Calculated properties

When monoclinic CsScH2P2O8 (#14) (under uniaxial strain of +1.5% in the [100] direction) is calculated with vdW-DF-C09, the calculated direct band gap is 4.911 eV.

When Hg3BeTe4 (R3m) is calculated with HSE12, the calculated direct band gap is 0.780 eV.